Computed values

The initial uptake of bis(diethylamino)silane after the inhibitor (dimethylamino)trimethylsilane (100 Pa; a full layer wherever it stays) on pristine Cu(111) against a methylated amorphous SiO2 model of SiOCH bearing 2.8 Si-CH3 and 1.4 OH groups per nm² (precursor partial pressure 10 Pa) was studied in transition-state theory on optB88-vdW//r²SCAN+rVV10 (no better than guessing on published processes) (remark: r2SCAN+rVV10 missed its lab check on sticking probabilities; first steps on ideal surfaces, not a film's selectivity; one patch of a glass that a learned potential made; the slab may have a lower form; this approach missed its lab check on selectivity; uptake on Cu(111) may be too high; uptake on SiOCH is rough), where its decadic logarithm of the uptake rate ratio r(Cu(111))/r(SiOCH) at 150 °C equals 8.2, its decadic logarithm of the uptake rate ratio r(Cu(111))/r(SiOCH) at 250 °C equals 8.0 and its decadic logarithm of the uptake rate ratio r(Cu(111))/r(SiOCH) at 350 °C equals 7.9.